First-principles data

Calculations on NaLi₂Nb₃O₆ (sodium lithium niobium oxide) (Cm) with r2SCAN meta-GGA (remark: doubtful) yield a me* of 1.58 m0.

Calculations on InAl₂PAs₂ (Cm) with r2SCAN meta-GGA yield a me* of 0.33 m0.

With LAK, we obtain for ReSSe (F4̄3m) a me* of 0.42 m0.

Calculations on SrLiAuGeS₂Se₂ (P1) with AM05 yield a me* of 0.43 m0.

With DFT (PBEsol), we obtain for RbAlSbH (R3m) (remark: doubtful) a me* of 0.38 m0.

With r2SCAN meta-GGA, we obtain for LiNaGeF₆ (P312) a me* of 0.70 m0.

With AM05, we obtain for Li₂CdSnSeSTe₂ (Cm) (remark: doubtful) a me* of 0.26 m0.

With HSE06+D3(BJ), we obtain for Au₂P₂SeS₃ (P1) (remark: doubtful) a me* of 0.32 m0.

Calculations on NaMgBN₂ (I4̄m2) with DFT (PBEsol) yield a me* of 0.46 m0.

With HISS, we obtain for AgIrS2 (P-3m1) a me* of 0.31 m0.

With N12, we obtain for NaAsS₂ (C2/c) a me* of 0.43 m0.

With r2SCAN meta-GGA, we obtain for AuIn₅S₄Se₄ (P4̄2m) a me* of 0.14 m0.

Calculations on Rb₂TlNO₄ (Imm2) with DFT (PBEsol) yield a me* of 0.83 m0.

With r2SCAN meta-GGA, we obtain for Ba₂ZrTiN₄ (barium zirconium titanium nitride) (I4̄) (remark: doubtful) a me* of 1.47 m0.

With WC, we obtain for InAl₂NP₂ (I4̄m2) (remark: doubtful: the gap is so narrow that the bands may be inverted) a me* of 0.07 m0.

With WC, we obtain for CsKMnF₂Cl₄ (I4̄m2) a me* of 1.19 m0.

Calculations on Zn₂Sn₂P₃Sb (C2) with DFT (PBEsol) (remark: doubtful: the gap is so narrow that the bands may be inverted) yield a me* of 0.04 m0.

With HSE06 hybrid DFT, we obtain for Ba4PBiO (I4mm) a me* of 0.26 m0.

With HSE06 hybrid DFT, we obtain for PbSi₃Ge₈ (P1) (remark: doubtful) a me* of 0.13 m0.

Calculations on Sc₂GeSe₄ (C2/m) with r2SCAN meta-GGA (remark: doubtful) yield a me* of 0.80 m0.

With r2SCAN+D3(BJ), we obtain for Cd₂Mg₄S₅Se (R3m) a me* of 0.25 m0.

Calculations on CuInSTe (I2₁2₁2₁) with r2SCAN meta-GGA (remark: doubtful: the gap is so narrow that the bands may be inverted) yield a me* of 0.05 m0.

With r2SCAN meta-GGA, we obtain for Ca₂SrZr₂O₇ (calcium strontium zirconium oxide) (I4/mmm) a me* of 0.54 m0.

Calculations on K₂ZnPbO₄ (potassium zinc lead oxide) (P2/m) with mBJ yield a me* of 0.54 m0.